{"formula": "PtMoO₄", "sg": "I4̄", "xc": "r²SCAN+U", "formation energy per atom [eV/atom]": -1.4}
{"formula": "Hf₄Sn₂N₃", "sg": "Cmcm", "xc": "r2SCAN", "formation energy per atom [eV/atom]": -1.2}
{"formula": "Ba₂CeO₄", "sg": "Pbam", "xc": "r2SCAN", "formation energy per atom [eV/atom]": -3.2}
{"formula": "NiNb₃F₁₈", "sg": "R3̄", "xc": "r²SCAN+rVV10", "formation energy per atom [eV/atom]": -3.1}